Computed values

LDA gives the Ru impurity in a Σ7 [-111](321) symmetric tilt boundary of FCC Cu (substituting for Cu, 1.05 solute atoms per nm²) (remark: the functionals differ on the solute's moment) a magnetic moment of the Ru impurity of 0.00 μB.